DFT results

compound  functional  remark  E<sub>TS</sub> − E<sub>IS</sub>, with the adsorbed reactant as initial state [eV]
CH<sub>3</sub>C(O)O(a) → CH<sub>2</sub>C(O)O(a) + H(a) on the Ru(10-15) facet  rev-vdW-DF2  this method missed its lab check  0.95
BO* → B* + O* on Mo(110)  RPBE//rev-vdW-DF2  -  1.12